DFT results

| formula | space group | system | functional | remark | result | experimental value |
|---|---|---|---|---|---|---|
| Fe2P | I4/mcm | - | PBEsol | - | net magnetic moment μ 0.93 μB/atom | Fe2P (hexagonal, P-62m): saturation moment per atom 0.98 μB |
| rhombohedral Ti2Co3Cu | No. 166 | - | LAK | doubtful: it includes the strain energy of another functional's geometry | ΔH_f -0.08 eV per atom | - |
| tetragonal CrZn | No. 129 | - | HSE06 | - | DOS near E_F (about ±0.2 eV) 0.407 states/eV per atom; Fermi velocity averaged over the Fermi surface 4.738 10⁵ m/s | - |
| tetragonal Ta3Al | No. 123 | - | r2SCAN+rVV10 | - | DOS near E_F (about ±0.2 eV) 0.607 states/eV per atom | - |
| rhombohedral LaNi4Ga2Al | No. 166 | - | MS-PBEl | - | DOS near E_F (about ±0.2 eV) 0.600 states/eV per atom | - |
| trigonal YbGa2P2 | No. 164 | - | PBEsol | - | bulk modulus B 63 GPa | - |
| tetragonal Fr2AsOF5 | No. 107 | - | PBEsol | doubtful: the cell isn't fully relaxed | conduction-band effective mass 0.75 m_e | - |
| Sb2WO6 | C2/m | - | PBEsol | - | ρ 7.040 g/cm3; mean distance to the closest neighbouring atom 1.962 Å; a-axis length 16.54 Å; cell length b 3.713 Å; c lattice constant 8.268 Å; β (conventional cell) 103.4 degrees | Sb2WO6 (tungstibite, P21212): density 6.9 g/cm³ (single crystal) |
| ScTaO4 | Cmmm | -1% uniaxial strain along [010] | B3LYP | - | calculated smallest direct gap 4.133 eV | - |
| monoclinic MoSeTe | No. 6 | (001)-plane biaxial strain: -1.5% | rev-vdW-DF2 | - | calculated band-gap energy 0.00 eV | - |
| orthorhombic POCl3 | No. 31 | - | LDA | doubtful: it includes the strain energy of another functional's geometry | ΔH_f -1.25 eV per atom | POCl3 (phase not stated): formation enthalpy -628.9 kJ/mol, or -1.3035 eV/atom (298 K) |
| hexagonal TlYbSe2 | No. 194 | - | PET-OMat-S (machine-learned potential) | without LO-TO splitting | highest optical phonon frequency at Γ 190 cm⁻¹ | - |
| monoclinic Na2CaHfTe4 | No. 10 | (010)-plane biaxial strain: +1% | HSE06 | - | average volume per atom 31.1 Å³/atom | - |
| rhombohedral Cd5Zn2S6Se | No. 160 | - | HSE06 | - | calculated band-gap energy 2.17 eV | - |
| Nb4W3Mo2 | P-3m1 | - | MACE-MPA-0 (machine-learned potential) | - | bulk modulus B 276 GPa | - |
| tetragonal ScZr4TiGe4 | No. 83 | - | PBEsol | - | lowest zone-center optical phonon frequency (negative if imaginary) 117.2 cm⁻¹ | - |